With DFT-LDA, we obtain for the (001) facet of rock-salt PbS in Fm-3m (film thickness 8.8 Å) an average nearest-neighbour interatomic distance of 2.825 Å, a slab thickness d between the centres of the outermost atoms of 5.668 Å and a shortest nearest-neighbor distance of 2.816 Å. With vdW-DF, we obtain for the (110) facet of tetragonal zircon VBiO4 (film thickness 5.2 Å) a valence band maximum below the vacuum level of 7.64 eV. Calculations on Mg4S2SeTe in P3m1 with hybrid DFT (HSE06) yield a theoretical direct gap Eg,dir of 2.310 eV. With r2SCAN+D3(BJ), we obtain for the (11-20) surface of InAlPSb in P3m1 (6.4 Å film) a valence band maximum below the vacuum level of 5.13 eV.